Simulation summary

We ran r2SCAN on In3Ir5 (Cmmm) and found that its unscreened Drude plasma energy is 3.82 eV, its minimum unscreened plasma energy over polarizations is 3.00 eV, its position of the lowest plasmon resonance is 16.84 eV, its Q_LSP (−ε′/ε″) at 633 nm is 0.26, its solar absorptance of an opaque sample is 37 % and its fraction of daylight transmitted by a 10-nm-thick film is 22 %.